First-principles data

An O atom (bonded to 1 In, 1 Ga and 1 Zn; 3.94 Å from the defect) at interstitial H (charge -1; as H on metal; nearest metals Ga at 1.6 Å, In at 2.5 Å, In at 2.5 Å, Zn at 2.6 Å and Ga at 2.6 Å) in low-density a-InGaZnO4 (ρ = 5.53 g/cm³) was studied in r2SCAN (remark: such values missed their lab check; a learned potential made the glass; usually not the lowest form at this charge), where its ¹⁷O C_Q equals 5.76 MHz and its electric field gradient asymmetry parameter equals 0.71.